{"formula": "gaseous Ir(Me-amd)(C2H4)2", "case": "name: (N,N'-dimethylacetamidinato)bis(ethylene)iridium", "xc": "PBE0-D3(BJ)//ωB97X-D3(BJ)", "remark": "not checked against measurements", "vertical ionization potential [eV]": 6.81, "adiabatic IE [eV]": 6.51, "AEA [eV]": -0.04, "E(neutral) − E(anion) at the anion's equilibrium geometry [eV]": 1.88}
{"formula": "gaseous CuClBr", "case": "name: bromochlorocopper", "xc": "B2GP-PLYP-D3(BJ)//ωB97X-D3(BJ)", "vertical ionization potential [eV]": 9.82}
{"formula": "gaseous SiFCl2", "case": "name: dichlorofluorosilyl radical", "xc": "r2SCAN-D4//ωB97X-D3(BJ)", "remark": "not checked against measurements", "vertical ionization potential [eV]": 9.57, "vertical first electron affinity [eV]": 1.57, "E(neutral) − E(anion) at the anion's equilibrium geometry [eV]": 3.40}
{"formula": "gaseous GaF2(NH2)", "case": "name: amidodifluorogallium", "xc": "PBE0-D3(BJ)//ωB97X-D3(BJ)", "vertical ionization potential [eV]": 10.81}
{"formula": "gaseous TaBr5", "case": "name: tantalum pentabromide", "xc": "ωB97M-V//ωB97X-D3(BJ)", "remark": "not checked against measurements", "vertical ionization potential [eV]": 10.16, "adiabatic ionization potential with rearrangement of the cation [eV]": 9.30, "vertical first electron affinity [eV]": 2.77, "AEA [eV]": 3.00, "E(neutral) − E(anion) at the anion's equilibrium geometry [eV]": 3.17}
{"formula": "gaseous GeCl(NMe2)2", "case": "name: chlorobis(dimethylamido)germanium", "xc": "PBE0-D3(BJ)//ωB97X-D3(BJ)", "remark": "not checked against measurements", "vertical ionization potential [eV]": 7.56, "adiabatic IE [eV]": 6.47, "vertical first electron affinity [eV]": 1.50, "AEA [eV]": 2.31, "E(neutral) − E(anion) at the anion's equilibrium geometry [eV]": 2.66}
{"formula": "gaseous GaMe3(C2H4)", "case": "name: (ethylene)trimethylgallium", "xc": "B2GP-PLYP-D3(BJ)//ωB97X-D3(BJ)", "remark": "not checked against measurements", "vertical ionization potential [eV]": 9.14, "adiabatic IE [eV]": 8.09, "AEA [eV]": 0.36, "E(neutral) − E(anion) at the anion's equilibrium geometry [eV]": 1.75}
{"formula": "gaseous HfMe(NMe2)2", "case": "name: bis(dimethylamido)(methyl)hafnium", "xc": "ωB97M-V//ωB97X-D3(BJ)", "remark": "not checked against measurements", "vertical ionization potential [eV]": 5.77, "adiabatic IE [eV]": 5.55, "vertical first electron affinity [eV]": 0.10, "AEA [eV]": 0.17, "E(neutral) − E(anion) at the anion's equilibrium geometry [eV]": 0.26}
{"formula": "gaseous Sn(iPr)(NMe2)", "case": "name: (dimethylamido)(isopropyl)tin", "xc": "r2SCAN-D4//ωB97X-D3(BJ)", "remark": "not checked against measurements", "vertical ionization potential [eV]": 7.38, "adiabatic IE [eV]": 6.99, "vertical first electron affinity [eV]": 0.40, "AEA [eV]": 0.68, "E(neutral) − E(anion) at the anion's equilibrium geometry [eV]": 0.92}
{"formula": "gaseous RhO(OH)2", "case": "name: dihydroxooxorhodium", "xc": "ωB97M-V//ωB97X-D3(BJ)", "remark": "not checked against measurements", "vertical ionization potential [eV]": 10.27, "vertical first electron affinity [eV]": 1.91}
{"formula": "gaseous SnO2", "case": "name: tin dioxide", "xc": "CCSD(T)//ωB97X-D3(BJ)", "remark": "not checked against measurements", "vertical ionization potential [eV]": 11.10, "adiabatic IE [eV]": 10.93, "vertical first electron affinity [eV]": 1.26, "AEA [eV]": 2.25, "E(neutral) − E(anion) at the anion's equilibrium geometry [eV]": 3.21}
{"formula": "gaseous WO", "case": "name: tungsten monoxide", "xc": "ωB97M-V//ωB97X-D3(BJ)", "remark": "not checked against measurements; a ground state's spin is unsure", "vertical ionization potential [eV]": 8.09, "adiabatic IE [eV]": 8.07}
{"formula": "gaseous CH2tBu", "case": "name: neopentyl radical", "xc": "ωB97M-V//ωB97X-D3(BJ)", "remark": "not checked against measurements", "vertical ionization potential [eV]": 8.09, "adiabatic ionization potential with rearrangement of the cation [eV]": 6.37, "E(neutral) − E(anion) at the anion's equilibrium geometry [eV]": 0.55}
{"formula": "gaseous RhCp", "case": "name: (cyclopentadienyl)rhodium", "xc": "r2SCAN-D4//ωB97X-D3(BJ)", "remark": "not checked against measurements", "vertical ionization potential [eV]": 6.65, "adiabatic IE [eV]": 6.48, "vertical first electron affinity [eV]": 0.77, "AEA [eV]": 0.78, "E(neutral) − E(anion) at the anion's equilibrium geometry [eV]": 0.83}
{"formula": "gaseous StBu", "case": "name: tert-butanethiyl radical", "xc": "B2GP-PLYP-D3(BJ)//ωB97X-D3(BJ)", "remark": "not checked against measurements", "vertical ionization potential [eV]": 8.74, "adiabatic ionization potential with rearrangement of the cation [eV]": 6.35, "vertical first electron affinity [eV]": 1.89, "E(neutral) − E(anion) at the anion's equilibrium geometry [eV]": 2.00}
{"formula": "gaseous AlCl2(NEt2)", "case": "name: dichloro(diethylamido)aluminium", "xc": "r2SCAN-D4//ωB97X-D3(BJ)", "remark": "this method's mean absolute error is over its lab check's limit", "vertical ionization potential [eV]": 8.38}
{"formula": "gaseous Mg(SMe)2", "case": "name: bis(methanethiolato)magnesium", "xc": "B2GP-PLYP-D3(BJ)//ωB97X-D3(BJ)", "remark": "not checked against measurements", "vertical ionization potential [eV]": 8.72, "adiabatic IE [eV]": 8.44, "vertical first electron affinity [eV]": 0.11, "AEA [eV]": 0.87, "E(neutral) − E(anion) at the anion's equilibrium geometry [eV]": 1.54}
{"formula": "gaseous IrMe(CO)3", "case": "name: tricarbonyl(methyl)iridium", "xc": "B2GP-PLYP-D3(BJ)//ωB97X-D3(BJ)", "remark": "not checked against measurements", "vertical ionization potential [eV]": 8.75, "adiabatic IE [eV]": 8.66, "vertical first electron affinity [eV]": 1.00, "AEA [eV]": 1.23, "E(neutral) − E(anion) at the anion's equilibrium geometry [eV]": 1.27}
{"formula": "gaseous WSF", "case": "name: fluorosulfidotungsten", "xc": "CCSD(T)//ωB97X-D3(BJ)", "remark": "not checked against measurements; spin-contaminated", "vertical ionization potential [eV]": 9.18}
{"formula": "gaseous NClBr", "case": "name: bromochloronitrogen", "xc": "CCSD(T)//ωB97X-D3(BJ)", "remark": "not checked against measurements", "vertical ionization potential [eV]": 9.83, "adiabatic IE [eV]": 9.75, "vertical first electron affinity [eV]": 1.73, "adiabatic EA (anion relaxes to weakly associated fragments) [eV]": 2.27, "VDE of the anionic complex of weakly interacting fragments [eV]": 3.70}
{"formula": "gaseous SF3Br", "case": "name: bromotrifluorosulfur", "xc": "r2SCAN-D4//ωB97X-D3(BJ)", "remark": "not checked against measurements", "vertical ionization potential [eV]": 11.34, "vertical first electron affinity [eV]": 1.03, "AEA [eV]": 2.61, "E(neutral) − E(anion) at the anion's equilibrium geometry [eV]": 3.52}
{"formula": "gaseous SF4Cl", "case": "name: chlorotetrafluorosulfur", "xc": "PBE0-D3(BJ)//ωB97X-D3(BJ)", "remark": "not checked against measurements", "vertical ionization potential [eV]": 10.99, "vertical first electron affinity [eV]": 2.95, "E(neutral) − E(anion) at the anion's equilibrium geometry [eV]": 4.83}
{"formula": "gaseous SiCl(NH2)2", "case": "name: diamidochlorosilicon", "xc": "ωB97M-V//ωB97X-D3(BJ)", "remark": "not checked against measurements", "vertical ionization potential [eV]": 7.67, "adiabatic IE [eV]": 6.05, "vertical first electron affinity [eV]": 0.71, "AEA [eV]": 1.67, "E(neutral) − E(anion) at the anion's equilibrium geometry [eV]": 2.85}
{"formula": "gaseous AlCl2(OH)", "case": "name: dichloro(hydroxo)aluminium", "xc": "B2GP-PLYP-D3(BJ)//ωB97X-D3(BJ)", "remark": "not checked against measurements", "vertical ionization potential [eV]": 11.93, "adiabatic IE [eV]": 11.19, "AEA [eV]": 0.87, "E(neutral) − E(anion) at the anion's equilibrium geometry [eV]": 2.20}
{"formula": "gaseous RuCpEt(CO)2", "case": "name: dicarbonyl(cyclopentadienyl)(ethyl)ruthenium", "xc": "PBE0-D3(BJ)//ωB97X-D3(BJ)", "remark": "not checked against measurements", "vertical ionization potential [eV]": 8.04, "adiabatic IE [eV]": 7.66, "AEA [eV]": 0.21, "E(neutral) − E(anion) at the anion's equilibrium geometry [eV]": 1.08}
{"formula": "gaseous SnCl4(PMe3)", "case": "name: tetrachloro(trimethylphosphine)tin", "xc": "r2SCAN-D4//ωB97X-D3(BJ)", "remark": "not checked against measurements", "vertical ionization potential [eV]": 9.25, "ionization energy (adiabatic, cation in loosely held pieces) [eV]": 8.13, "vertical first electron affinity [eV]": 0.78, "AEA [eV]": 2.01, "E(neutral) − E(anion) at the anion's equilibrium geometry [eV]": 3.27}
{"formula": "gaseous Se(iPr)2", "case": "name: diisopropylselenium", "xc": "CCSD(T)//ωB97X-D3(BJ)", "vertical ionization potential [eV]": 8.02}
{"formula": "gaseous Zn(NEt2)2", "case": "name: bis(diethylamido)zinc", "xc": "ωB97M-V//ωB97X-D3(BJ)", "remark": "not checked against measurements", "vertical ionization potential [eV]": 7.35, "adiabatic IE [eV]": 7.13}
{"formula": "gaseous BCl2(OH2)", "case": "name: aquadichloroboron", "xc": "CCSD(T)//ωB97X-D3(BJ)", "remark": "not checked against measurements", "vertical ionization potential [eV]": 7.34, "adiabatic IE [eV]": 5.68, "vertical first electron affinity [eV]": 0.30, "adiabatic EA (anion relaxes to weakly associated fragments) [eV]": 1.68, "VDE of the anionic complex of weakly interacting fragments [eV]": 2.71}
{"formula": "gaseous AsS2", "case": "name: arsenic disulfide", "xc": "ωB97M-V//ωB97X-D3(BJ)", "remark": "not checked against measurements; spin-contaminated", "vertical ionization potential [eV]": 9.28}
{"formula": "gaseous TaCl4(SMe)", "case": "name: tetrachloro(methanethiolato)tantalum", "xc": "B2GP-PLYP-D3(BJ)//ωB97X-D3(BJ)", "remark": "not checked against measurements", "vertical ionization potential [eV]": 9.74, "adiabatic IE [eV]": 8.76, "vertical first electron affinity [eV]": 2.05, "AEA [eV]": 2.35, "E(neutral) − E(anion) at the anion's equilibrium geometry [eV]": 2.56}
{"formula": "gaseous Co(CO)2(NO)(OH2)", "case": "name: aquadicarbonyl(nitrosyl)cobalt", "xc": "r2SCAN-D4//ωB97X-D3(BJ)", "remark": "not checked against measurements", "vertical ionization potential [eV]": 7.75, "adiabatic IE [eV]": 7.42, "adiabatic EA (anion relaxes to weakly associated fragments) [eV]": 1.82, "VDE of the anionic complex of weakly interacting fragments [eV]": 2.64}